DFT results

| Crystal | Space group | System | Method | Result | measured |
|---|---|---|---|---|---|
| NiAs-type iron telluride | - | -0.5% strain applied along the [0001] axis | DFT-PBEsol | density of states within about 0.2 eV of the Fermi level 0.826 states/eV per atom; mean Fermi velocity 3.521 10⁵ m/s; spin polarisation near the Fermi level -8.77 %; largest spin moment on one atom 1.508 μB; energy relative to the unstrained cell 0.240 meV/atom; uniaxial stress, positive in tension -0.934 GPa | unstrained FeTe (P4/nmm): ordered moment 2 μB (for Fe, approximate value, slight excess Fe, neutron diffraction) |
| WPCl | P-6m2 | under 0.5 GPa pressure | PBE+D3(BJ) | density of states within about 0.2 eV of the Fermi level 0.638 states/eV per atom | - |
| Ca2TiVO6 | P4/mmm | - | LDA+U | density of states within about 0.2 eV of the Fermi level 0.157 states/eV per atom; spin polarisation near the Fermi level 99.99 %; largest spin moment on one atom 1.019 μB | - |
| Y4Pd4AlBi | P4/m | -1.5% strain applied along the [100] axis | DFT-PBE | density of states within about 0.2 eV of the Fermi level 0.574 states/eV per atom; uniaxial stress, positive in tension -1.220 GPa | - |
| Pd4GeSi | P-6m2 | - | DFT-PBEsol | density of states within about 0.2 eV of the Fermi level 0.483 states/eV per atom | - |
| Mn6AlGaC2 | Fm-3m | spin-polarized, FM | WC | density of states within about 0.2 eV of the Fermi level 0.738 states/eV per atom; spin polarisation near the Fermi level -39.22 %; largest spin moment on one atom 1.289 μB | - |
| MoVS4 | P-6m2 | under 2 GPa pressure | rev-vdW-DF2 | density of states within about 0.2 eV of the Fermi level 0.383 states/eV per atom; spin polarisation near the Fermi level -31.77 %; largest spin moment on one atom 0.583 μB | - |
| NiAs-type SnCu | - | -0.5% strain applied along the [0001] axis | DFT (r2SCAN) | density of states within about 0.2 eV of the Fermi level 0.295 states/eV per atom; mean Fermi velocity 11.78 10⁵ m/s; energy relative to the unstrained cell 0.211 meV/atom; uniaxial stress, positive in tension -0.797 GPa | - |